DFT-HSE06 run on Au2 Cu1 Sc3 Zn3 [P-62m] finished: calculated bandgap energy = 0.00 eV
r²SCAN+SOC run on Hf3Zn2 [P4/mmm], (110) surface, 9.1 Å film finished: calculated bandgap energy = 0.00 eV
HSE06+D3 run on I2 S2 Zr1 [C2/m] finished: calculated bandgap energy = 2.26 eV
HISS run on ZrTeHI [R3m], sheet, 2 layers finished: calculated bandgap energy = 1.30 eV
DFT-PBEsol run on In1 Mg2 N1 (11-20) surface [R-3m], 9.6 Å thick layer finished: calculated bandgap energy = 0.00 eV
SCAN+rVV10 run on Al1 Ta1 (101) surface [I41/amd], 10.7 Å thick layer finished: calculated bandgap energy = 0.00 eV [experiment: bulk Al1 Ta1 (phase not stated): band gap = 0 eV (metallic, no gap)]
DFT-HSE06 run on Ni2 Rh1 Sc4 [R-3m] finished: calculated bandgap energy = 0.00 eV
DFT-HSE06 run on GaAl3P3Sb [Cm] finished: calculated bandgap energy = 0.55 eV
DFT-HSE06 run on F6 Mg2 Sr1 (11-20) surface [P-31m], 10.5 Å thick layer finished: calculated bandgap energy = 8.20 eV
SCAN+rVV10 run on rock-salt CdS [Fm-3m] finished: calculated bandgap energy = 0.62 eV [experiment: CdS (greenockite, P63mc): band gap = 2.4 eV]
DFT-HSE06 run on Y2CdMgAs2O2 [P-4m2] finished: calculated bandgap energy = 1.67 eV
DFT-r2SCAN run on Ni1 Ru3 (11-20) surface [P-6m2], 5.3 Å thick layer (remark: doubtful) finished: calculated bandgap energy = 0.00 eV
PBEsol+DMFT run on Ir2 Nb1 V1 [P4/mmm] finished: calculated bandgap energy = 0.00 eV
DFT-r2SCAN run on Pd1 Se1 Y2 (11-20) surface [R-3m], 7.9 Å thick layer finished: calculated bandgap energy = 0.00 eV
HISS run on Al1 Pd3 (101) surface [I4/mcm], 8.9 Å thick layer finished: calculated bandgap energy = 0.00 eV
PBEsol+DMFT run on Mo2 Ta1 W1 (110) surface [P4/mmm], 4.5 Å thick layer finished: calculated bandgap energy = 0.00 eV
DFT-PBEsol run on O4 Ta1 V1 (001) surface [P21/c], 5.0 Å thick layer finished: calculated bandgap energy = 0.00 eV
DFT-PBEsol run on BaSb2 [I41/amd] finished: calculated bandgap energy = 0.00 eV
DFT-r2SCAN run on W3MoN4 [Pmn21], (010) surface, 11.4 Å film finished: calculated bandgap energy = 0.00 eV
DFT-r2SCAN run on Mg1 Sr1 Zn2 (11-20) surface [R-3m], 9.2 Å thick layer finished: calculated bandgap energy = 0.00 eV
DFT-PBEsol run on Ca1 Mg1 Sb2 (100) surface [Pmmn], 4.4 Å thick layer finished: calculated bandgap energy = 0.32 eV
DFT-r2SCAN run on Nb2 W5 (0001) surface [R-3m], 12.9 Å thick layer finished: calculated bandgap energy = 0.00 eV
DFT (LDA) run on ilmenite-type zinc metasilicate [R-3] finished: calculated bandgap energy = 3.93 eV
DFT-r2SCAN run on Ca1 Fe2 Si2 [Fmmm] finished: calculated bandgap energy = 0.00 eV